Simulation summary

Q: What does r2SCAN, from the Fermi surface give for Sc2Rh5Sb [Pbam]?
A: The average plasma frequency is 2.95 eV.